Calculated properties

Crystal	Space group	Method	Remark	Result	measured
Cs2O6OsSr	Fm-3m, No. 225	DFT (PBEsol)	without LO-TO splitting	highest zone-center phonon 814 cm⁻¹	-
Ag3CuPd2Sn2	Amm2, No. 38	MS-PBEl	doubtful: it includes the strain energy of another functional's geometry	formation energy -0.19 eV per atom	-
BaO9Sr2Ti3	P4/mmm, No. 123	r2SCAN meta-GGA	-	formation energy -3.44 eV per atom	-
AlB4P5	R3m, No. 160	TM	-	formation energy -0.25 eV per atom	-
BaLu4O9Sr2	R3, No. 146	MACE-MPA-0 (machine-learned potential)	-	elastic Debye temperature 369.4 K	-
β-germanium(IV) nitride	P63/m, No. 176	r2SCAN+D3(BJ)-ATM	-	static dielectric constant 9.3	Ge3N4 (phase not stated): static permittivity = 6.5 (film)
As3PSn4Sr4	Cm, No. 8	DFT (PBEsol)	-	formation energy -0.63 eV per atom	-
HgLa2Pt2	Immm, No. 71	DFT (PBEsol)	-	density of states within about 0.2 eV of the Fermi level 0.580 states/eV per atom; shear modulus (Hill average) 26.79 GPa; Young's modulus (Hill average) 73.56 GPa; Poisson's ratio (Hill average) 0.373; longitudinal speed of sound in a polycrystal 3.260 km/s; transverse speed of sound in a polycrystal 1.468 km/s	-